Computed values

compound; system; theory; remark; result
gaseous ZnCpEt; name: (cyclopentadienyl)(ethyl)zinc; B2GP-PLYP-D3(BJ)//ωB97X-D3(BJ); "not checked against measurements; the ion is at best metastable"; "EA_ad (rearranged anion structure) -0.15 eV; vertical photodetachment energy of the anion in its rearranged form 0.83 eV"
gaseous Fe(C6H6); name: (benzene)iron; ωB97M-V//ωB97X-D3(BJ); "not checked against measurements; spin-contaminated; a ground state's spin is unsure"; adiabatic electron affinity EA_ad 0.24 eV
gaseous ZnEt2(SMe2); name: (dimethyl sulfide)diethylzinc; PBE0-D3(BJ)//ωB97X-D3(BJ); "not checked against measurements; more diffuse functions might bind the anion more; the ion is at best metastable; a dipole-bound anion wouldn't show in this basis"; adiabatic electron affinity (anion is a weakly bound complex of fragments) -0.44 eV
gaseous Si(tBu)F; name: (tert-butyl)fluorosilicon; ωB97M-V//ωB97X-D3(BJ); not checked against measurements; adiabatic electron affinity EA_ad 0.46 eV
gaseous CH2FBr; name: bromofluoromethane; PBE0-D3(BJ)//ωB97X-D3(BJ); not checked against measurements; "adiabatic electron affinity (anion is a weakly bound complex of fragments) 0.66 eV; vertical photodetachment energy of the anion (loosely associated fragments) 3.47 eV"
gaseous Mo(C2H4); name: (ethylene)molybdenum; CCSD(T)//ωB97X-D3(BJ); "not checked against measurements; a ground state's spin is unsure"; "adiabatic electron affinity EA_ad 0.62 eV; vertical detachment energy of the anion 0.59 eV"
gaseous i-C3F7OCH3; name: heptafluoroisopropyl methyl ether; r²SCAN-D4//ωB97X-D3(BJ); not checked against measurements; "adiabatic electron affinity (anion is a weakly bound complex of fragments) 0.93 eV; vertical photodetachment energy of the anion (loosely associated fragments) 4.58 eV"
gaseous CoCp; name: (cyclopentadienyl)cobalt; PBE0-D3(BJ)//ωB97X-D3(BJ); "not checked against measurements; a structure keeps a stray imaginary mode"; "adiabatic electron affinity EA_ad 0.80 eV; vertical detachment energy of the anion 0.83 eV"